DFT results

Formula	System	Functional	Remark	Shortest Rh–Rh bond [angstrom]	Upper end of the Rh–Rh bond-length range [angstrom]	Rh–B bond length to the adsorbate [angstrom]
bare Rh(111)	surface Rh atom (bonded to 9 Rh, and to B of the adsorbate; 0.1 Å below the adsorbate-free surface's top heavy atom) beside intact adsorbed BCl3, coverage 1.01 per nm²	r2SCAN+rVV10	at best metastable, as a reacted form is lower	2.62	2.72	2.02